Calculated properties

## cubic LiCaSb (F-43m)
r²SCAN+rVV10 results
net magnetic moment: 0.00 μB per atom

## BaCa23Ti4O32 (Cmmm)
r²SCANh results
net magnetic moment: 0.00 μB per atom